Calculated properties

## CuAu-ordered InAlAs₂, uniaxially strained by -0.8% along [110]
HSE06 results
theoretical energy gap: 1.38 eV

## MoO₃-II in P2₁/m
r²SCANh results
theoretical energy gap: 2.90 eV
expt.: MoO3 (orthorhombic layer structure, Pbnm, Pnma): band gap = 3.05 eV (298 K)

## monoclinic CoIrSi₂ in P2₁, uniaxially strained by +2% along [100]
PBE results
cell volume per atom: 12.4 Å³ per atom

## Ta2O5 in Pmmn
PBEsol results
electron effective mass: 0.44 m_e

## monoclinic InCu₂ScO₄ in C2/m
SevenNet-0+D3(BJ) (machine-learned potential) results
lowest Γ-point phonon frequency excluding acoustic modes (imaginary reported as negative): 56.81 cm-1

## rhombohedral Sn₂NiCu₄Ag in R3m
WC results
formation energy: 0.06 eV per atom

## monoclinic NiCo₃ in P2/m
PBEsol results
cell volume per atom: 10.3 Å³ per atom

## orthorhombic FeGeSi in Ima2, +3.6% [001]/[100] shear strain
PBEsol results
theoretical energy gap: 0.00 eV

## cubic BeF₂ in Fm3̄m
PBEsol results
remark: without LO-TO splitting
highest-frequency Γ mode without LO–TO splitting: 476 cm-1

## rhombohedral Sn₂CdCaLi₄ in R3̄m
PBE+rVV10L results
theoretical energy gap: 0.00 eV

## phenacite-type Ge₃N₄, (0001) in-plane biaxial strain of +1%
LAK results
theoretical smallest valence-to-conduction band gap at the same k-point: 2.336 eV

## HfZrSiGeO8 in I-4m2, -1.5% uniaxial strain along [110]
PBE results
⟨ε⊥⟩: 0.539 %

## Li3AgH4 in R-3m
SevenNet-l3i5+D3(BJ) (machine-learned potential) results
lowest Γ-point phonon frequency excluding acoustic modes (imaginary reported as negative): -298.1 cm-1

## tetragonal NiCoRu₂ in P4/mmm
PET-OMat-S (machine-learned potential) results
cell volume per atom: 12.4 Å³ per atom

## trigonal W₂ReO₉ in P3̄m1, uniaxially strained by -1% along [112̄0]
LDA results
⟨ε⊥⟩: 0.357 %

## trigonal MoHfN₂ in P3̄m1, (101̄0) in-plane biaxial strain of +0.8%
PBE results
E_strained − E_unstrained: 2.811 meV atom⁻¹
average in-plane normal stress (+ tensile, − compressive): 4.957 GPa